[HLE17] ZrSeHI, two-dimensional structure, 2L, θ = 180°, Se atop I: theoretical smallest direct gap = 0.488 eV
[LDA (VWN)] LaFI2, two-dimensional structure, bilayer, 0° twist, I atop I: theoretical band gap = 2.52 eV
[LAK] Sn2Pd5Ag5 (space group #47), superlattice period 1 + 1: ΔH_f = -0.16 eV/atom
[HSE06 hybrid DFT] ZnAuCa (space group #62): electronic density of states near the Fermi level (within about 0.4 eV) = 0.439 states/eV per atom
[HSE06 hybrid DFT] EuLiTeF (space group P4/nmm): magnetic moment = 1.75 Bohr magnetons per atom
[PBEsol+DMFT] full-Heusler AlCo2Mn: long-time d-shell moment in the paramagnet (maximum over sites) = 3.189 μB, max. d-shell μ_inst = 3.422 μB
[r²SCAN+rVV10] VMoSe2Te2 (space group P3m1): theoretical band gap = 0.00 eV
[DFT (PBEsol)] Pb2Si5Ge5 (space group P-1), 2 + 2 superlattice: ΔH_f = 0.17 eV/atom
[PET-OMAD-S (machine-learned potential)] Mo2V4TiHfN4 (space group #25), superlattice period 1 + 1: volume per atom = 11.6 Å^3/atom
[EAM (force field)] Al10WMo (space group #150), superlattice period 2 + 2: shear modulus (VRH average) = 20.84 GPa, E_Hill = 56.82 GPa, Voigt-Reuss-Hill Poisson ratio ν_VRH = 0.363, aggregate compressional wave velocity V_P = 4.655 km/s, S-wave velocity of the polycrystalline material = 2.156 km/s, Debye temperature derived from elastic moduli = 281.4 K
[WC] FeNaF3 (space group #63) (remark: doubtful: it includes the strain energy of another functional's geometry): ΔH_f = -2.46 eV/atom
[MS-B86bl] TaSeS (space group #166), superlattice period 4 + 4: electronic density of states near the Fermi level (within about 0.4 eV) = 0.473 states/eV per atom
[PET-OMat-S (machine-learned potential)] Mo3Nb2Ti (space group #65): ΔH_f = -0.08 eV/atom
[SevenNet-0 (machine-learned potential)] AlNb6Sb (space group #200), superlattice period 1 + 1: volume per atom = 18.3 Å^3/atom
[DFT (PBEsol)] IrCo4Ni (space group C2): average distance d_avg from Co to the 12 nearest atoms = 2.502 Å
[DFT (PBEsol)] Y2C3N6 (space group C2/m): volume per atom = 12.5 Å^3/atom
[DFT (PBEsol)] ZnCdTaN3 (space group Cm), 1 + 1 superlattice: volume per atom = 13.8 Å^3/atom
[MS1] BiYO3 (space group #156), superlattice period 1 + 1: harmonic average of the effective mass of holes over crystal directions = 0.622 m0
[HSE06 hybrid DFT] ZnMgSr2P2F2 (space group #115), superlattice period 1 + 1: energy at which optical absorption first reaches 10 per micrometre = 3.767 eV, optical reflectance for 589 nm light = 19.17 %, n(589 nm) = 2.558, k (589 nm) = 0.000, n(193 nm) = 1.518, k (193 nm) = 2.219
[DFT (PBEsol)] Sc4BC (space group #74), superlattice period 1 + 1: ΔH_f = -0.25 eV/atom
[PBEsol+DMFT] VPt (space group P4/mmm): long-time d-shell moment in the paramagnet (maximum over sites) = 0.315 μB, max. d-shell μ_inst = 1.933 μB, quasi-particle mass in units of the bare band mass = 1.379
[r2SCAN meta-GGA] NiPt2CoFe2 (space group #99): magnetic moment = 1.62 Bohr magnetons per atom
[AM05] Pt6SnPb (space group Fm-3m), 1 + 1 superlattice: electronic density of states near the Fermi level (within about 0.4 eV) = 0.348 states/eV per atom
[HSE06 hybrid DFT] Ta2NiRh (space group P2/m), 4 + 4 superlattice: theoretical band gap = 0.00 eV